When neutral indium on the aluminum site (site 3 of 3) in trigonal In3Al3P5As (P3m1, No. 156) (36-atom cell) is calculated with DFT-PBEsol, the average outward displacement of the defect's nearest neighbors is 0.140 Å and the largest atomic shift in the host crystal is 0.171 Å.
We ran DFT-PBE on neutral gallium on the scandium site in trigonal ScGa2AlN4 (P3m1, No. 156) (32-atom cell) and found that its average outward displacement of the defect's nearest neighbors is -0.080 Å and its largest atomic shift in the host crystal is 0.095 Å.